Simulation summary

| Crystal | Symmetry | Case | Theory | Remark | Result |
|---|---|---|---|---|---|
| α-cristobalite SiO2(101) with 4.9 single silanols per nm² | - | band of the symmetric C-H stretch of CH3 bonded to Si (3 modes per cell) at the reacting site before the step O-SiMe3* + SiH(NMe2)3 → O-SiH(NMe2)2* + SiMe3(NMe2) (earlier: SiMe3(NMe2) binds at O-H and loses NMe2 as HNMe2), 1.6 nm² cell | PBEsol | not checked against measurements | infrared intensity (per cell, field normal to the surface) 1.6 km/mol |
| MgO (magnesium oxide) | - | $\mathrm{Hg_{Mg}}$ defect, net magnetization 2 μB (q = +2), 1 μB (q = +1) | r2SCAN | one charge would lose its carrier to a band; such values missed their lab check | effective phonon energy (charge +2, along the +2/+1 configuration coordinate) 54 meV; relaxation energy (charge +1, from the geometry of charge +2) 0.89 eV; Huang Rhys factor (charge +1, from the geometry of charge +2) 12; effective phonon energy (charge +1, along the +2/+1 configuration coordinate) 61 meV |
| Ru(0001), with a quarter layer of O in hcp hollows (2×2) | - | band of the symmetric Ti-O stretch of O bonded to three Ru and Ti (mixed with the Ru-O stretch of O bonded to three Ru and Ti; one mode per cell) at the reacting site after the step Ti(NMe2)4 → Ti(NMe2)3* + NMe2*, 1.0 nm² cell | r²SCAN+rVV10 | the product may have lower forms | mean length of the stretching bonds 1.988 Å; Cartesian force constant between the bond's two atoms (along the bond) 6.5 eV/Å²; share of the named motion in the band 50 % |
| gaseous TeMe(NiPr2) | - | name: (diisopropylamido)(methyl)tellurium | binary-encounter-Bethe (BEB) theory on G0W0 levels//ωB97X-D3(BJ) | not checked against measurements | total electron-impact ionization cross section at 50 eV 28.6 Å²; total electron-impact ionization cross section at 70 eV 29.6 Å²; total electron-impact ionization cross section at 100 eV 28.2 Å²; total electron-impact ionization cross section at 200 eV 21.8 Å²; total electron-impact ionization cross section at 500 eV 12.5 Å²; total electron-impact ionization cross section at 1000 eV 7.49 Å² |
| hafnon (hafnium silicate) | - | $\mathrm{Cu_{Hf}}$ defect, charge +1, spin 2, about C1 symmetry, nucleus: O with 1 Si at 1.67 Å and 1 Hf at 2.15 Å, 2.94 Å from the atom with the most spin | DD-PBE0 on HSE06 geometries | a lower, rearranged state exists | isotropic ¹⁷O hyperfine coupling a -12.6 MHz; axial ¹⁷O hyperfine coupling b (A∥ = a + 2b) -29.8 MHz; quadrupole coupling eQVzz/h of ¹⁷O -12.9 MHz; net spin on the atom (in its Voronoi cell) 0.760 electrons |
| N$_{2}$O(ads) → N$_{2}$(ads) + O(ads) on the Pt(111) surface | - | - | harmonic transition-state theory on rev-vdW-DF2 | this method missed its lab check on barriers | log10 of the forward rate constant in s⁻¹ (200 °C) 7.9; log10 of the forward rate constant in s⁻¹ (300 °C) 8.6; log10 of the forward rate constant in s⁻¹ (400 °C) 9.1; log10 of the backward rate constant in s⁻¹ (300 °C, per site at unit coverages) -6.1; log10 of the reaction probability per collision from the gas (300 °C) -4.8 |
| CoCp2 adsorbed on bare Al(111) | - | coverage 0.91 per nm², intact | vdW-DF2 | the same calculation in r2SCAN+rVV10 missed its lab check | adsorption energy (negative if bound) -0.54 eV |
| amorphous gallium zinc oxide with an atomic Ga:Zn ratio of 1:2 | - | Zn atom (bonded to 4 O; 3.88 Å from the defect) at an O vacancy holding two H (charge 0; as two H on metals; the missing O was bonded to 1 Ga and 3 Zn; nearest metals Ga at 1.7 Å, Zn at 2.2 Å, Zn at 2.4 Å, Zn at 2.5 Å and Zn at 3.3 Å) | LAK on r²SCAN geometries | such values missed their lab check; a learned potential made the glass; includes a lasting rearrangement of the glass; the sign means little, as η is near 1 | quadrupole coupling C_Q of ⁶⁷Zn -17.3 MHz |
| single N adatom on the Zn(0001) surface | - | - | transition-state theory on RPBE with r²SCAN+rVV10's prefactor | the same calculation in r2SCAN+rVV10 missed its lab check on barriers | rate per path of hopping in the easiest direction (25 °C) 4400 s⁻¹; rate per path of hopping in the easiest direction (100 °C) 350000 s⁻¹; rate per path of hopping in the easiest direction (250 °C) 5.4e+07 s⁻¹; rate per path of hopping in the easiest direction (400 °C) 8.9e+08 s⁻¹ |
| AlN (aluminum nitride) | - | ($\mathrm{Hf_{Al}}$ + $\mathrm{Y_{Al}}$) complex, minimum-energy configuration at every charge state | r2SCAN | not checked against measurements | lowest principal value of the elastic dipole (positive if it expands the crystal) (charge -1, Fermi level at the valence band top) 15.5 eV; middle principal value of the elastic dipole (positive if it expands the crystal) (charge -1, Fermi level at the valence band top) 38.3 eV; highest principal value of the elastic dipole (positive if it expands the crystal) (charge -1, Fermi level at the valence band top) 38.6 eV |
| monoclinic hafnium oxide | - | ($\mathrm{Lu_{Hf}}$ + $\mathrm{Lu_{Hf}}$) complex, net magnetization 1 μB (q = +1), 0 μB (q = 0) | DD-r²SCAN | - | mass-weighted displacement ΔQ between the charge states (+1/0) 3.63 amu^½ Å; largest displacement of an atom between the charge states (+1/0) 0.19 Å |
| Cu(100) slab, initially bare, with F surface coverage of 7.9 atoms per square nanometre | - | A = 1.01 nm² per surface cell | r²SCAN+rVV10 | from a provisional projection | mean ICOHP of the intact back bonds to Cu before the modification (surface Cu bonded to 1 F of the added atoms) -0.91 eV; mean ICOHP of the intact back bonds to Cu after the modification (surface Cu bonded to 1 F of the added atoms) -0.79 eV |
| Mg3CdTe4 | P-43m | interstitial N, an ordered alloy, with the pure elements as reservoirs | HSE06 | a lower state may be missing; not checked against measurements | formation energy with Fermi level at valence band top (charge -3) 9.79 eV |
| α-alumina | - | ($\mathrm{Ga_{Al}}$ + $\mathrm{H_{i}}$) complex, spin magnetic moments of 1 and 0 μB in charge states -2 and -3, respectively, metastable in charge state -2 | HSE06 | it has rearranged away from the named sites; the pair isn't bound at some charges; such barriers missed their lab check, and real ones can be far lower | classical capture barrier from the configuration-coordinate curves (electron capture at charge -2) 0.11 eV; Marcus capture barrier (electron capture at charge -2) 0.10 eV |
| amorphous gallium zinc oxide with an atomic Ga:Zn ratio of 2:1 | - | O atom (bonded to 2 Ga and 1 Zn; 3.80 Å from the defect) at an O vacancy (charge +2; the missing O was bonded to 2 Ga and 1 Zn; nearest metals Zn at 1.7 Å, Ga at 2.2 Å, Ga at 2.6 Å, Ga at 3.1 Å and Zn at 3.1 Å) | HSE06 on r²SCAN geometries | such values missed their lab check; a learned potential made the glass; includes a lasting rearrangement of the glass | quadrupole coupling C_Q of ¹⁷O 4.94 MHz |
| rutile TiO2 | P42/mnm | vacancy of O, charge 0, spin 1, about C1 symmetry, nucleus: O with 3 Ti at 1.88 to 1.98 Å, 8.35 Å from the atom with the most spin | r²SCAN on HSE06 geometries | the sign means little, as η is near 1 | quadrupole coupling eQVzz/h of ¹⁷O 1.05 MHz |
| bixbyite In2O3 | Ia-3 | Cd on In's site, charge +1, spin 1, on the In site with 6 O at a mean 2.19 Å, about C2 symmetry, nucleus: O with 3 In at 2.16 to 2.19 Å and 1 Cd at 2.25 Å, 2.84 Å from the atom with the most spin, mean of 2 alike | HSE06 | a lower, rearranged state exists | net p spin on the atom (in its PAW sphere) 0.111 electrons |
| a-In–Ga–Zn–O with cation ratio In:Ga:Zn = 5:1:3 | - | Zn atom (bonded to 5 O; 3.98 Å from the defect) at an O vacancy (charge 0; the missing O was bonded to 2 In and 2 Zn; nearest metals Zn at 1.5 Å, In at 1.9 Å, In at 2.0 Å, Zn at 2.9 Å and Zn at 3.5 Å) | r2SCAN | not checked against measurements; a learned potential made the glass; the structure isn't a minimum in HSE06; with the core hole its sign may differ | initial-state Zn 1s binding-energy shift (relative to its element's mean in the defect-free film) -0.26 eV; initial-state Zn 1s binding-energy shift (relative to the same atom without the defect) 0.00 eV |
| ZnO (zinc oxide) | - | $\mathrm{Pd_{Zn}}$ defect, q = +1, S = 3/2, without phonon–carrier scattering, n$_{def}$ = 1×10²⁰ cm⁻³ | PBEsol (partly with r²SCAN force constants) + T-matrix and Boltzmann transport | the same calculation in r2SCAN missed its lab check on dopants that give free carriers; leaves out scattering by the defect's spin or reorientation; the longest shear waves are probably too slow | mean phonon-defect scattering rate from the mass change alone (0.5 THz) 0.0051 ns⁻¹; mean phonon-defect scattering rate from the mass change alone (1 THz) 0.087 ns⁻¹ |
| O vacancy decorated with 2 H atoms in the interfacial region of amorphous HfO$_{2}$ on monolayer WS$_{2}$ | - | depth in a-HfO$_{2}$ = 1.1 Å, relative to interface 1 | r²SCAN+rVV10 | one site in one model; not checked against measurements | binding energy (positive if bound) relative to 2 free H atoms (charge +1 before and after) 4.47 eV |
| the aqueous cleavage of the Si-Ge bond of SiH2(GeH3)-GeH3 (a cluster model of SiGe) by OH⁻ | - | 1 further explicit water, etchant at 1 mol/L, associative path | PBE0-D3(BJ)/SMD//B3LYP-D4 | this method missed its lab check; with so few waters the barrier may be far off; ωB97M-V's barriers for Ge and SiGe are far above those from measured etch rates | Gibbs energy barrier at 25 °C (largest rise from the reactants or any minimum reached first) 42.9 kJ/mol; log10 of the Eyring rate per bond in s⁻¹ (25 °C, 1 mol/L of etchant) 5.3 |
| zinc-blende aluminum phosphide | F$\bar{4}$3m, cubic | $\mathrm{Pb_{Al}}$ defect, dopant-favourable growth limit, (Δμ_Pb, Δμ_Al) = (-0.04, -1.44) eV with respect to the elements | r²SCAN with HSE06 band edges | not checked against measurements | formation energy with Fermi level at valence band top (charge +1) -0.36 eV; formation energy with Fermi level at valence band top (charge -1) 3.93 eV; formation energy with Fermi level in mid gap 0.78 eV |
| ZrO$_{2}$ in non-crystalline form | - | reaction Zr-O + HBr → Zr-Br + H-O of one molecule with one Zr-O bond, a single typical 2.18 Å bond between the attacked Zr (bound to 7 O) and the leaving O (bound to 3 Zr, angles to the bond 102° and 103°) | r²SCAN+rVV10 | not checked against measurements; a learned potential made the glass; other bonds change too; the search is unsure in glasses with a metal | energy of the molecule beside the bond before it reacts (relative to the free gas and the empty glass) 4.07 eV |
| 4H-silicon carbide | P6$_{3}$mc, hexagonal | ($\mathrm{S_{C}}$ + $\mathrm{O_{i}}$) complex, 4H polytype, charge +1, spin 1/2, on the quasi-cubic site of C, about C1 symmetry, nucleus: C with 4 Si at 1.87 to 1.89 Å, 2.75 Å from the atom with the most spin | PBEsol on HSE06 geometries | this charge is never the stable one | isotropic ¹³C hyperfine coupling a 20.0 MHz; axial ¹³C hyperfine coupling b (A∥ = a + 2b) 4.84 MHz; net spin on the atom (in its Voronoi cell) 0.047 electrons |